Within r²SCAN, CaRhP [I41md] is found to have a calculated energy band gap of 0.00 eV.